First-principles data

Formula & Symmetry & Case & Functional & Remark & Result \\
\hline
AlAgTe$_{2}$ & P$\bar{3}$m1, No. 164 & biaxial ε$_{∥}$ = +3%, (0001) plane & DFT (PBE) & doubtful & density of states within about 0.2 eV of the Fermi level 0.179 states/eV per atom \\
PbSnO2S & P4/mmm & at 3 GPa & DFT (PBE) & - & density of states within about 0.2 eV of the Fermi level 0.035 states/eV per atom \\
GeVCSn & R3m & at 8 GPa & r2SCAN+rVV10 & doubtful: the average over energy may be far from the value at the Fermi level itself, and can even change the other way & density of states within about 0.2 eV of the Fermi level 0.491 states/eV per atom \\
Sn & Pm-3m & - & PBEsol+D3(BJ) & doubtful & density of states within about 0.2 eV of the Fermi level 0.541 states/eV per atom \\
WMg & Cmmm, No. 65 & under biaxial strain of +1.5% in the (001) plane, other dimensions fixed & DFT (PBE) & - & density of states within about 0.2 eV of the Fermi level 0.559 states/eV per atom; mean Fermi velocity 4.964 10⁵ m/s; energy relative to the unstrained cell 9.443 meV/atom; mean in-plane stress, positive in tension 5.655 GPa \\
HfTaAlC & P-3m1 & on the lattice of TiTaAlC & r2SCAN meta-GGA & - & density of states within about 0.2 eV of the Fermi level 0.294 states/eV per atom \\
PbHg$_{4}$SiP$_{4}$ & Amm2, No. 38 & with the lattice vectors of Au$_{4}$PbSiP$_{4}$ & DFT (PBEsol) & doubtful & density of states within about 0.2 eV of the Fermi level 0.342 states/eV per atom \\
ordered Hf$_{0.4}$Ti$_{0.6}$N & C2/m, No. 12 & biaxial ε$_{∥}$ = +2%, (001) plane & SCAN & doubtful: the average over energy may be far from the value at the Fermi level itself, and can even change the other way & density of states within about 0.2 eV of the Fermi level 0.405 states/eV per atom \\
PdCoSi$_{2}$ & P4mm, No. 99 & - & DFT (PBE) & doubtful & density of states within about 0.2 eV of the Fermi level 0.465 states/eV per atom \\
CuTi & P$\bar{6}$m2, No. 187 & external pressure of 7.5 GPa & RPBE & - & density of states within about 0.2 eV of the Fermi level 1.123 states/eV per atom; mean Fermi velocity 2.827 10⁵ m/s \\
rock salt SiC & - & - & DFT (PBEsol) & - & density of states within about 0.2 eV of the Fermi level 0.146 states/eV per atom; energy relative to the P3m1 structure 661.1 meV/atom \\
CoAuSi2 & Pmn21 & - & revTPSS & - & density of states within about 0.2 eV of the Fermi level 0.373 states/eV per atom \\
SnZrSe$_{4}$ & - & sheet, under an in-plane biaxial strain of +1.2% & DFT (PBEsol) & - & density of states within about 0.2 eV of the Fermi level 0.205 states/eV per atom; energy relative to the unstrained cell 2.491 meV/atom; mean in-plane stress, positive in tension 0.800 N/m \\
Ru$_{2}$PbSrO$_{6}$ & Imm2, No. 44 & - & r2SCAN meta-GGA & - & density of states within about 0.2 eV of the Fermi level 0.292 states/eV per atom; spin polarisation near the Fermi level -94.11 %; largest spin moment on one atom 1.439 μB \\
ZrMoN2 & P-3m1 & -1% uniaxial strain along [1-100] & PBE+SOC & - & density of states within about 0.2 eV of the Fermi level 0.323 states/eV per atom; mean Fermi velocity 3.419 10⁵ m/s \\
ReMoS$_{2}$Te$_{2}$ & P3m1, No. 156 & biaxial ε$_{∥}$ = -4.5%, (0001) plane & DFT-LDA & - & density of states within about 0.2 eV of the Fermi level 0.316 states/eV per atom \\
PbCoH$_{3}$ & Cmcm, No. 63 & external pressure of 2 GPa & vdW-DF & - & density of states within about 0.2 eV of the Fermi level 0.437 states/eV per atom \\
Mn$_{4}$CdS$_{5}$ & R$\bar{3}$m, No. 166 & under biaxial strain of +1.5% in the (0001) plane, other dimensions fixed & DFT (PBEsol) & - & density of states within about 0.2 eV of the Fermi level 0.463 states/eV per atom; spin polarisation near the Fermi level -17.22 %; largest spin moment on one atom 4.003 μB; mean in-plane stress, positive in tension 2.380 GPa \\
Hg6Sb3As & R-3m & - & r2SCAN+rVV10 & doubtful & density of states within about 0.2 eV of the Fermi level 0.423 states/eV per atom \\
Ge1 Hg1 O3 & #155 & at 6 GPa & DFT (PBEsol) & doubtful & density of states within about 0.2 eV of the Fermi level 0.030 states/eV per atom \\
RuTiO$_{4}$ & Cmmm, No. 65 & biaxial ε$_{∥}$ = +3%, (100) plane & DFT-LDA & - & density of states within about 0.2 eV of the Fermi level 0.724 states/eV per atom; spin polarisation near the Fermi level -37.56 %; largest spin moment on one atom 0.615 μB \\
ZnPt$_{3}$ & Pm$\bar{3}$m, No. 221 & with the lattice vectors of Ag$_{3}$Zn & AM05 & - & density of states within about 0.2 eV of the Fermi level 0.987 states/eV per atom; mean Fermi velocity 4.009 10⁵ m/s \\
SnGaFe$_{6}$ & P$\bar{6}$m2, No. 187 & external pressure of 5 GPa & DFT (PBE) & - & density of states within about 0.2 eV of the Fermi level 0.561 states/eV per atom; spin polarisation near the Fermi level -26.92 %; largest spin moment on one atom 2.208 μB \\
Al$_{7}$Ag & Pmmm, No. 47 & with the lattice vectors of CuAl$_{7}$ & DFT-LDA & - & density of states within about 0.2 eV of the Fermi level 0.400 states/eV per atom \\
Mo$_{3}$TiN$_{2}$ & Imm2, No. 44 & - & DFT-LDA & - & density of states within about 0.2 eV of the Fermi level 0.389 states/eV per atom \\
SnCoNi$_{2}$ & F$\bar{4}$3m, No. 216 & - & WC & not the ground state & density of states within about 0.2 eV of the Fermi level 1.370 states/eV per atom; mean Fermi velocity 2.058 10⁵ m/s; spin polarisation near the Fermi level -51.20 %; largest spin moment on one atom 0.743 μB \\
ZnMg$_{2}$As$_{2}$ & I4/mmm, No. 139 & - & DFT (PBEsol) & - & density of states within about 0.2 eV of the Fermi level 0.188 states/eV per atom \\
In$_{3}$Ag$_{2}$ & C2/m, No. 12 & - & DFT-LDA & doubtful: the k-mesh, or the interpolation on it, may be too coarse & density of states within about 0.2 eV of the Fermi level 0.353 states/eV per atom \\
In$_{2}$KCP & P4mm, No. 99 & biaxial ε$_{∥}$ = -1.5%, (110) plane & r2SCAN meta-GGA & doubtful & density of states within about 0.2 eV of the Fermi level 0.097 states/eV per atom \\
Au & - & - & DFT (PBE) & - & density of states within about 0.2 eV of the Fermi level 0.285 states/eV per atom; mean Fermi velocity 13.38 10⁵ m/s \\
W$_{2}$Nb$_{2}$CN & P4mm, No. 99 & - & DFT (PBEsol) & - & density of states within about 0.2 eV of the Fermi level 0.357 states/eV per atom; Drude plasma energy (mean over directions) 4.972 eV; Drude plasma energy (in the basal plane) 5.495 eV; Drude plasma energy (along c) 3.711 eV; resistivity times mean free path, ρλ (mean over directions) 12.51 10⁻¹⁶ Ω m²; resistivity times mean free path, ρλ (in the basal plane) 10.46 10⁻¹⁶ Ω m² \\
CuI$_{2}$ & P4$_{2}$/nmc, No. 137 & - & r2SCAN+D4 & - & density of states within about 0.2 eV of the Fermi level 0.986 states/eV per atom \\